First-principles data

Formula; observed; Theory; Formation energy by the RPA [eV per atom]; Cohesive energy by the RPA [eV per atom]
β-palladium monohydride; cohesive energy = 3.29 eV per atom; the RPA on formation and cohesion (on PBEsol's orbitals); 0.00; 2.94